Computed values

## InGaZnO4 [P2/m, No. 10], zinc-on-gallium antisite adjacent to a hydrogen interstitial (Zn_{Ga}–H_{i}), Ga and Zn ordered in rows, charge 0, Cs symmetry, local vibrational mode: the highest of 3, mainly a stretch of O-H
DFT-r2SCAN results
remark: rough, as the stretch pulls hard on its neighbours
H→D isotope shift of the defect's harmonic vibrational frequency: -973.5 cm^-1
H/D wavenumber ratio in the harmonic approximation on deuteration of the defect: 1.376
harmonic isotopic shift on replacing ¹⁶O with ¹⁸O at a site 0.97 Å from the defect's H: -10.9 cm^-1